Calculated properties

Calculations on an O atom (bonded to 1 In, 2 Ga and 1 Zn; 2.73 Å from the defect) at an O vacancy holding two H (charge 0; as two H on metals; the missing O was bonded to 2 In, 1 Ga and 1 Zn; nearest metals Ga at 1.7 Å, Zn at 2.0 Å, In at 2.2 Å, In at 2.6 Å and Zn at 3.3 Å) in melt-quenched amorphous InGaZnO4 (quench rate 3 K/ps) with LAK on r²SCAN geometries (remark: such values missed their lab check; a learned potential made the glass; the sign means little, as η is near 1) yield a ¹⁷O quadrupole coupling constant (C_Q) of -2.25 MHz.